Computed values

rev-vdW-DF2 run on cyclo[C(CH3)(NCH3)N(CH3)Si] adsorbed on Ir(111) (remark: this method missed its lab check) finished: ΔE_form (ref. CH₄(g), NH₃(g), SiH₄(g), H₂(g)) = 1.58 eV
r²SCAN+rVV10 run on a 4-atom W cluster on α-cristobalite SiO2(101) with 4.9 NH2 per nm², unreacted with the surface (remark: this method missed its lab check; may include a change of the surface itself; rests on an intact structure that is metastable against reacting with the surface; the surface is metastable, as it has a lower form; the flat form isn't level) finished: energy of the heaped or upright form less the flat-lying form = 0.53 eV
scalar-relativistic LDA run on free pair of neutral krypton and antimony atoms, zero of energy at infinitely separated atoms, lowest electronic state obtained (remark: not checked against measurements) finished: pair interaction energy at an interatomic distance of 1.3 Å = 70.09 eV, pair interaction energy at an interatomic distance of 1.4 Å = 48.45 eV, pair interaction energy at an interatomic distance of 1.5 Å = 33.45 eV, pair interaction energy at an interatomic distance of 1.6 Å = 23.05 eV, pair interaction energy at an interatomic distance of 1.8 Å = 10.93 eV, pair interaction energy at an interatomic distance of 2 Å = 5.221 eV
ωB97X-D3(BJ) run on homogeneous gas-phase ligand metathesis NbCl₅ + SiH₃N(CH₃)₂ → Nb(N(CH₃)₂)Cl₄ + SiH₃Cl finished: internuclear separation of the reacting Nb–Cl bond in the first reactant = 2.30 Å, Mayer bond order of the reacting Nb-Cl bond in the first reactant = 1.13, q(Nb) (Hirshfeld, reactant 1) = 0.74 e, separation between the Si and N atoms of the second reactant's reacting bond = 1.72 Å, Si–N Mayer bond order in the second reactant (reacting bond) = 1.11, q(Si) (Hirshfeld, second reactant) = 0.34 e
DFT (r2SCAN) run on amorphous In-Ga-Zn oxide (In:Ga:Zn = 1:3:6), O atom (bonded to 1 In, 1 Ga and 2 Zn; 3.35 Å from the defect) at interstitial H (charge +1; as a hydroxyl; nearest metals Ga at 2.4 Å, Zn at 2.4 Å, Zn at 2.6 Å, Ga at 3.2 Å and Zn at 3.4 Å) (remark: not checked against measurements; a learned potential made the glass; without the cell's charged background, about 0.2 eV higher per unit of positive charge; with the core hole its sign may differ) finished: initial-state contribution to the O 1s binding energy shift from the average over O atoms in the defect-free film = 0.33 eV, defect-induced initial-state shift in the O 1s binding energy of the same atom = 0.36 eV
rev-vdW-DF2 run on adsorbed CHOH on the Al-terminated γ-TiAl(110) surface (remark: this method missed its lab check; some starts fell apart, so it may be short-lived) finished: formation energy w.r.t. CH₄(g) + H₂O(g) + H₂(g) = 1.50 eV
ωB97M-V//ωB97X-D3(BJ) run on the gas-phase ion-pair formation e⁻ + RhCl(CO)2 → Rh(CO)2⁺ + Cl⁻ + e⁻ (remark: not checked against measurements; a ground state's spin is unsure) finished: thermodynamic threshold energy at 0 K = 7.75 eV
ωB97M-V//ωB97X-D3(BJ) run on CdBr⁺ formation from gaseous CdBr₂⁺ by neutral loss of Br (remark: not checked against measurements) finished: 0 K dissociation energy = 1.32 eV